{"formula": "orthorhombic LiSrSb (lithium strontium antimonide)", "sg": "Pnma", "xc": "r2SCAN+D3", "formation enthalpy [eV/atom]": -1.2}